At the PET-OMat level, perovskite gadolinium orthogallate (temperature: 1600) shows a max(α_a, α_b, α_c) − min(α_a, α_b, α_c) for 300–1600 K (MD, universal ML potential) of 7.1 10⁻⁶/K.